Task: estimate the HSE06 result for Sn3Br4I2 (space group No. 164) (under biaxial strain of +2% in the (0001) plane).
Answer: calculated Eg 2.63 eV